DFT results

| compound | symmetry | theory | energy of mixing ΔE<sub>mix</sub> (reference states: Sn<sub>4</sub>Se<sub>3</sub>S<sub>5</sub> and Hf<sub>4</sub>Se<sub>3</sub>S<sub>5</sub>, both in space group Cm) [meV/atom] |
|---|---|---|---|
| monoclinic Hf<sub>2</sub>Sn<sub>2</sub>Se<sub>3</sub>S<sub>5</sub> | Cm | PBE+D3(BJ) | 46.02 |